## reaction of gaseous Ni(CH$_{2}$CHCH$_{2}$)$_{2}$ with 2/3 Si$_{3}$H$_{8}$(g) to give solid NiSi$_{2}$, 3 C$_{2}$H$_{2}$(g) and 14/3 H$_{2}$(g)
r2SCAN+rVV10//rev-vdW-DF2 results
remark: this method missed its lab check, putting depositions too far uphill
reaction energy without zero-point or thermal corrections: 5.10 eV
reaction free energy at 200 °C with each gas at 1 bar: 0.79 eV
reaction free energy at 300 °C with each gas at 1 bar: 0.04 eV
reaction free energy at 400 °C with each gas at 1 bar: -0.72 eV

## gaseous MgCl(OH), name: chloro(hydroxo)magnesium
CCSD(T)//ωB97X-D3(BJ) results
remark: not checked against measurements
IE_v: 11.31 eV
IE_ad: 10.90 eV
EA_vert: 0.21 eV
adiabatic electron affinity (AEA): 0.65 eV
vertical electron detachment energy of the anion: 1.34 eV

## Al7 Ga1 N8 [Cm, #8], point defect Co$_{Ga}$, chemically ordered alloy
r2SCAN with HSE06 band edges results
remark: this method missed its lab check
q$_{max}$ (stable charge states): 2 e
lowest thermodynamically stable charge state: -1 e

## atomic F adlayer on Al/Ir-terminated IrAl(110), lateral cell area: 1.02 nm²
rev-vdW-DF2 results
remark: not checked against measurements
adsorbate formation energy averaged over the layer, 1.0 nm⁻², with the chemical potential set by F$_{2}$(g): -3.35 eV

## 4H-SiC, point defect W$_{Si}$, 4H polytype, charge 0, spin 1, on the quasi-cubic site of Si, about C3v symmetry, nucleus: C with 4 Si at 1.88 to 1.89 Å, 4.34 Å from the atom with the most spin, mean of 6 alike
DD-PBE0 on HSE06 geometries results
isotropic ¹³C hyperfine coupling constant: 2.34 MHz
axial component b of the carbon-13 hyperfine tensor (A∥ = a + 2b): 0.34 MHz
net unpaired spin inside the atomic Voronoi polyhedron: 0.005 electrons

## Hf$_{0.5}$Zr$_{0.5}$O$_{2}$:Al (Pca2₁, 6.25% cation-site substitution, 1.56% of O sites vacant for charge balance), (111) film, +1% biaxial strain, one Hf$_{15}$Zr$_{15}$Al$_{2}$O$_{63}$ SQS
r2SCAN+rVV10 results
crystallographic density: 7.904 g/cc
effective polar phonon wavenumber: 283 cm-1

## low-density a-InGaZnO$_{4}$ (ρ = 5.24 g/cm³), Zn atom (bonded to 4 O; to 3 O without the defect; 3.75 Å from the defect) at interstitial H (charge -1; as H on metal; nearest metals Ga at 1.5 Å, Ga at 2.8 Å, Zn at 3.0 Å, Ga at 3.1 Å and Zn at 3.7 Å)
r2SCAN results
remark: not checked against measurements; a learned potential made the glass; usually not the lowest form at this charge; without the cell's charged background, about 0.2 eV higher per unit of positive charge; with the core hole its sign may differ
Zn 1s binding energy shift in the initial-state approximation, relative to the Zn mean in the pristine film: 0.02 eV
initial-state Zn 1s core-level binding energy shift relative to the same atom in the defect-free structure: -0.61 eV

## diamond (C), point defect V$_{C}$, μ$_{tot}$(q = +2) = 0 μB, μ$_{tot}$(q = +1) = 1 μB
HSE06 results
remark: such values missed their lab check
E(q = +2, R$_{eq}$ of q = +1) − E(q = +2, R$_{eq}$ of q = +2): 0.12 eV
S$_{HR}$ in charge state +2, from the geometry of charge state +1: 1.3
effective vibrational quantum ħΩ at charge +2 along the generalized coordinate Q between charge states +2 and +1: 97 meV
E(q = +1, R$_{eq}$ of q = +2) − E(q = +1, R$_{eq}$ of q = +1): 0.12 eV
S$_{HR}$ in charge state +1, from the geometry of charge state +2: 1.3
effective vibrational quantum ħΩ at charge +1 along the generalized coordinate Q between charge states +2 and +1: 96 meV